DFT results

DFT-HSE06 run on Ga6Al2N5P3 in Cm, Si_P (site 3 of 3), on 1 of 6 sublattice sites (remark: doubtful) finished: ΔE_sub = 2.2 eV
SCAN run on AlB3N4 in P-43m, Ga_B, on 1 of 12 sublattice sites (remark: doubtful: it includes the strain energy of another functional's geometry) finished: ΔE_sub = 1.8 eV
DFT-PBEsol run on Ti3Ni2Au3 in P-62m, Sc_Ti, on 1 of 9 sublattice sites finished: ΔE_sub = -0.6 eV
rVV10 run on AuAs2F12 in P-1, O_F (site 5 of 6), on 1 of 24 sublattice sites finished: ΔE_sub = 1.6 eV
optPBE-vdW run on body-centered tetragonal In, Hg_In, on 1 of 32 sublattice sites finished: ΔE_sub = 0.1 eV
BEEF-vdW run on RuZnSn4 in I4/mcm, Mn_Ru, on 1 of 4 sublattice sites (remark: doubtful: it includes the strain energy of another functional's geometry) finished: ΔE_sub = 0.9 eV
vdW-DF2 run on Mg2ZnSn5O8 in Pmm2, Li_Mg (site 2 of 2), on 1 of 4 sublattice sites (remark: doubtful: it includes the strain energy of another functional's geometry) finished: ΔE_sub = 1.9 eV
DFT (LDA) run on YB6 in Pm-3m, N_B, on 1 of 48 sublattice sites (remark: doubtful: it includes the strain energy of another functional's geometry) finished: ΔE_sub = 1.5 eV